{"compound": "am-InGaZnO4", "system": "O atom (bonded to 2 In and 2 Zn; 3.24 Å from the defect) at interstitial H (charge -1; as H on metal; nearest metals Zn at 1.7 Å, Ga at 1.9 Å, In at 3.0 Å, In at 3.3 Å and Zn at 3.4 Å)", "method": "LAK on r2SCAN geometries", "remark": "such values missed their lab check; a learned potential made the glass; usually not the lowest form at this charge", "¹⁷O quadrupole coupling constant (C_Q) [MHz]": -2.22}
{"compound": "amorphous SiO2 with 4.1 OH per nm²", "system": "acetone adsorbed, 1.45 nm² cell", "method": "transition-state theory on optB88-vdW//r2SCAN+rVV10", "remark": "not checked against measurements; one patch of a glass that a learned potential made; the slab has a lower form", "activation energy for molecular desorption from the Arrhenius equation at 250 °C [eV]": 1.19, "lg(k_des/s⁻¹), molecular desorption, T = 150 °C": 3.3, "lg(k_des/s⁻¹), molecular desorption, T = 250 °C": 6.0, "lg(k_des/s⁻¹), molecular desorption, T = 350 °C": 7.9, "lg(k_des/s⁻¹), molecular desorption, T = 450 °C": 9.2}
{"compound": "AlSb", "space_group": "F-43m", "system": "slip by 1/2[1-10] on (111), in the shuffle set, under 2% compressive biaxial strain in the plane", "method": "r2SCAN meta-GGA", "remark": "not checked against measurements", "γus (normal relaxation only) [mJ/m²]": 957, "fractional slip displacement at the energy maximum, relaxed only along the plane normal": 0.5, "τ_max (relaxed only along the normal) [GPa]": 7.64}
{"compound": "single Au atom on freestanding pristine monolayer 1T-HfSe2", "method": "rev-vdW-DF2 on r2SCAN+rVV10 geometries", "remark": "the same calculation in r2SCAN+rVV10 missed its lab check; may not be converged", "binding energy at the most stable site, relative to the free atom (positive = bound) [eV]": 1.45, "saddle-point energy for permeation relative to the free atom [eV]": 0.08}
{"compound": "skutterudite LaOs4Sb12", "system": "r2SCAN structure", "method": "LAK", "mean Fermi velocity vF [×10⁵ m/s]": 2.63}
{"compound": "amorphous oxide of In and Zn in the atomic ratio 5:1", "system": "In atom (bonded to 6 O; 3.99 Å from the defect) at interstitial H (charge -1; as a hydroxyl; nearest metals In at 2.7 Å, In at 2.8 Å, In at 2.8 Å, In at 2.8 Å and In at 2.9 Å)", "method": "r2SCAN meta-GGA", "remark": "not checked against measurements; a learned potential made the glass; metals trap two of the electrons, and in HSE06 such forms are almost never as stable as charge +1; includes a lasting rearrangement of the glass; without the cell's charged background, about 0.2 eV higher per unit of positive charge; with the core hole its sign may differ", "In 1s binding energy shift in the initial-state approximation, relative to the In mean in the pristine film [eV]": 0.13, "initial-state contribution to the In 1s binding energy shift, referenced to the same atom with no defect present [eV]": 0.21}
{"compound": "bare Cu(111) versus methylated amorphous SiO2 (a model of SiOCH), with 2.8 Si-CH3 and 1.4 OH per nm²", "system": "initial uptake of methoxo(methyl)bis(methylcyclopentadienyl)hafnium with no inhibitor, precursor at 10 Pa", "method": "transition-state theory on rev-vdW-DF2//r2SCAN+rVV10 (no better than guessing on published processes)", "remark": "this method missed its lab check on sticking probabilities; first steps on ideal surfaces, not a film's selectivity; one patch of a glass that a learned potential made; the limits are for a further step that takes 1 s or no time; the slab may have a lower form; this approach missed its lab check on selectivity; uptake on Cu(111) may be too high", "lower bound on the uptake rate on Cu(111) relative to that on SiOCH at 150 °C, as log10": -8.1, "lower bound on the uptake rate on Cu(111) relative to that on SiOCH at 250 °C, as log10": -6.4, "lower bound on the uptake rate on Cu(111) relative to that on SiOCH at 350 °C, as log10": -5.2, "upper limit of log10(R_Cu(111)/R_SiOCH) for uptake at 150 °C": 0.1, "upper limit of log10(R_Cu(111)/R_SiOCH) for uptake at 250 °C": 0.3, "upper limit of log10(R_Cu(111)/R_SiOCH) for uptake at 350 °C": 0.5}
{"compound": "native copper oxide modeled as Cu2O(100) with 5.6 bridging OH nm⁻²", "system": "reaction O-H* + MoCp2H2 → O-MoH(C5H5)2* + H2 (MoCp2H2 = bis(cyclopentadienyl)dihydridomolybdenum), 1.43 nm² cell", "method": "rev-vdW-DF2//r2SCAN+rVV10", "remark": "r2SCAN+rVV10 missed its lab check on barriers; a higher saddle may lie on the way; an unconfirmed saddle", "activation energy from the adsorbed state [eV]": 2.12, "TS energy relative to separated reactants [eV]": 1.26}
{"compound": "oxygen vacancy near the a-HfO2/a-In3GaZn2O8 interface", "system": "2.9 Å into the amorphous In3GaZn2O8 from interface 1, total charge +2, reaction: H in the O vacancy + H on a nearby anion → the vacancy + H2", "method": "HSE06 + transition-state theory with a kT/h prefactor", "remark": "one path at one site in one model; not checked against measurements", "log10(k_forward [s⁻¹]), ZPE included, at 125 °C": 4.3, "log10(k_forward [s⁻¹]), ZPE included, at 400 °C": 8.0, "decadic logarithm of the ZPVE-corrected rate constant of the reverse reaction in s⁻¹ at 125 °C": 7.7, "decadic logarithm of the ZPVE-corrected rate constant of the reverse reaction in s⁻¹ at 400 °C": 10.1}
{"compound": "single Ir adatom on bare wurtzite ZnO(10-10)", "system": "unreacted with the surface", "method": "DFT (PBEsol)", "remark": "the same calculation in r2SCAN+rVV10 missed its lab check; rests on an intact structure that is metastable against reacting with the surface", "binding energy relative to the free atom (positive = bound) [eV]": 3.07}
{"compound": "CuBe2", "space_group": "Fd-3m", "system": "r2SCAN structure", "method": "LAK + Boltzmann transport with a constant mean free path", "remark": "the same calculation in r2SCAN missed its lab check; the mean Hall coefficient's sign depends on the scattering that is assumed", "low-field Hall coefficient R0 at T = 295 K [×10⁻¹⁰ m³/C]": 0.357}
{"compound": "3C-silicon carbide", "space_group": "F-43m, no. 216", "system": "Cu atom occupying a C lattice site (Cu_C), charge +3, Cu relaxed off the site, like an interstitial beside a vacancy, no free-carrier scattering, 1e20 defects/cm³", "method": "HSE06 (partly with r2SCAN force constants) + T-matrix and Boltzmann transport", "remark": "the same calculation in r2SCAN missed its lab check on dopants that give free carriers; the defect's scattering is probably a little low; may not be converged in the phonon mesh; from a small supercell, whose images affect the defect strongly", "κph at room temperature for a 20 nm phonon-boundary scattering length [W/m-K]": 27.3, "κph at room temperature for a 100 nm phonon-boundary scattering length [W/m-K]": 52.2, "κph at room temperature for a 1000 nm phonon-boundary scattering length [W/m-K]": 77.4}
{"compound": "gaseous CF4", "system": "name: carbon tetrafluoride", "method": "ωB97X-D3(BJ)", "C–F distance (center to ligand) [Å]": 1.324, "F–C–F angle [degrees]": 109}
{"compound": "c-silicon", "system": "Mn interstitial defect (Mn_i), in its lowest form at each charge", "method": "HSE06 hybrid DFT", "relaxation volume for q = +1, EF at the VBM [Å³]": 7.3, "relaxation volume of the defect with charge +1, electron chemical potential at the CBM [Å³]": 4.4, "strain derivative of the defect formation energy, dE_f/dε, for biaxial tension in the (001) plane, q = +1, EF at the VBM [meV/%]": -56, "strain sensitivity of the defect formation energy under [110] uniaxial tensile stress, signed minimum over orientations (q = +1, Fermi level at VBM) [meV/%]": -29, "maximum strain derivative of the defect formation energy over orientations, uniaxial tension along [110], charge state +1, Fermi level at the VBM [meV/%]": -23}
{"compound": "free-standing α-Al2O3(11-20) slab (corundum, R-3c) with 6 cation layers", "system": "indexed on a 4.8 × 4.8 × 13.0 Å cell, with 1 NH3 taken up on each face per 36 Å² cell", "method": "r2SCAN+rVV10", "remark": "not checked against measurements", "⟨d_bond⟩ in cation layer 1 from the surface (both faces averaged) [Å]": 1.870, "⟨d_bond⟩ in cation layer 2 from the surface (both faces averaged) [Å]": 1.899, "⟨d_bond⟩ in cation layer 3 from the surface (both faces averaged) [Å]": 1.899}
{"compound": "SnHCl + Cl channel of gas-phase SnHCl2 dissociation", "method": "r2SCAN-D4//ωB97X-D3(BJ)", "remark": "not checked against measurements", "D_0 [eV]": 2.64}
{"compound": "Ru(0001), with a quarter layer of O in hcp hollows (2×2)", "system": "MoOCl4 adsorbed, 1.01 nm² cell", "method": "optB88-vdW//r2SCAN+rVV10", "remark": "not checked against measurements", "molecular adsorption energy (negative if bound) [eV]": -2.97}
{"compound": "clean molybdenum (110) surface", "system": "reaction Ru(tmm)(CO)3 → Ru(tmm)(CO)2* + CO* (Ru(tmm)(CO)3 = tricarbonyl(trimethylenemethane)ruthenium) at a full inhibitor layer of bis(dimethylamino)dimethylsilane (bound by SiMe2(NMe2)2 → SiC6H17N2* + ½ H2; 2.0 per nm²), 1.54 nm² cell", "method": "rev-vdW-DF2//r2SCAN+rVV10", "remark": "not checked against measurements; from a constrained structure, not a true saddle; the inhibitors move aside, over an unknown barrier; the top may be a constrained point on the way into the layer", "TS energy relative to separated reactants [eV]": -0.03, "ΔETS = ETS(with inhibitor) − ETS(without inhibitor), best site on each surface [eV]": 4.73}
{"compound": "amorphous HfO2 with 6.7×10¹⁴ OH/cm²", "system": "reaction C6H6N* + H2 → aniline + H* at a full inhibitor layer of aniline (bound by aniline + OH* → C6H6N* + H2O; 4.2 per nm²), 1.19 nm² cell, gas at 10 Pa", "method": "transition-state theory on ωB97M-V//r2SCAN+rVV10", "remark": "r2SCAN+rVV10 missed its lab check on layers' densities and losses; a lower path may exist; one patch of a glass that a learned potential made", "Arrhenius activation energy of the surface reaction starting from the adsorbed state at 250 °C [eV]": 1.10, "log10(k/s⁻¹) from the adsorbed state at 250 °C": 1.1, "decadic logarithm of the reverse reaction rate constant, k in s⁻¹, at 250 °C": 11.3, "base-10 logarithm of the reactive sticking coefficient, 250 °C": -13.3}
{"compound": "asymmetric 54.0° grain boundary (-2 -11 8)/(-4 -1 2) (Σ63) in fluorite CoSi2", "method": "r2SCAN meta-GGA", "remark": "may depend on the cell's size", "area-normalized excess volume [Å]": 0.17, "nearest-neighbour Si–Si spacing (minimum) [Å]": 2.33, "minimum Si-Co distance [Å]": 2.17, "nearest-neighbour Co–Co spacing (minimum) [Å]": 2.41}
{"compound": "Y5Pd2In4", "space_group": "Pbam, no. 55", "system": "r2SCAN structure, axes c < a < b", "method": "r2SCAN + Boltzmann transport with a constant mean free path", "remark": "not checked against measurements", "orbital MR (B ⊥ I, Bλ = 100 T nm, three-axis average) [%]": 3.6, "orbital MR (B ⊥ I, Bλ = 1000 T nm, three-axis average) [%]": 74, "longitudinal orbital MR (three-axis average, field × mean free path = 100 T nm) [%]": 1.4, "longitudinal orbital MR (three-axis average, field × mean free path = 1000 T nm) [%]": 18}
{"compound": "gas-phase dissociation ScCl2(OMe) → ScCl(OMe) + Cl", "method": "PBE0-D3(BJ)//ωB97X-D3(BJ)", "remark": "not checked against measurements", "D_0 [eV]": 5.19}
{"compound": "reaction tmm* → CH2C(CH)CH2* + H* on Al-terminated θ-CuAl2(001)", "system": "tmm: trimethylenemethane", "method": "RPBE//rev-vdW-DF2", "remark": "the surface itself rearranges", "activation energy from the adsorbed reactant [eV]": 1.95}
{"compound": "ZB gallium arsenide", "system": "Si interstitial defect (Si_i), charge +2, no free-carrier scattering, 1e20 defects/cm³", "method": "HSE06 (partly with r2SCAN force constants) + T-matrix and Boltzmann transport", "remark": "the same calculation in r2SCAN missed its lab check on dopants that give free carriers; the defect's scattering is probably a little low; from a small supercell, whose images affect the defect strongly", "lattice thermal conductivity (LTC) at T = 200 K [W/m-K]": 43.1, "lattice thermal conductivity (LTC) at T = 400 K [W/m-K]": 22.9, "lattice thermal conductivity (LTC) at T = 600 K [W/m-K]": 15.8}